DFT results

With HISS+SOC, we obtain for AuTlS2 (space group No. 127) a calculated band gap of 0.99 eV. With vdW-DF3-opt1, we obtain for the (10-11) surface of Ti4In3 (space group P63/m) (7.8 Å film) a calculated band gap of 0.00 eV. Calculations on the (100) surface of NbVO5 (space group P4/nmm) (6.8 Å film) with optPBE-vdW yield a calculated band gap of 2.60 eV. Calculations on MgCd4BeS3Te3 (space group No. 8) with r2SCAN50 yield a calculated band gap of 4.14 eV. With PBEsol, we obtain for Ca2Pt2In (space group No. 15) a calculated band gap of 0.00 eV. Calculations on the (10-10) surface of La3Pt2NiIn3 (space group P-62m) (19.7 Å film) with HISS yield a calculated band gap of 0.00 eV. With sX-LDA, we obtain for a film, in (0001) orientation, of AcAt3 (thickness: approx. 12 Å) a calculated band gap of 2.98 eV. Calculations on BaMgIn3Ga (space group No. 156) with HSE06 yield a calculated band gap of 0.00 eV.